Calculated properties

Crystal & Space group & Method & Density of states within about 0.2 eV of the Fermi energy [states/eV per atom] & Spin polarisation of the electronic states near the Fermi level [%] & Maximum site-projected spin moment [μ_B] \\
\hline
Fe3Rh2PtNi2 & Cm & r²SCAN & 0.794 & -58.11 & 3.232 \\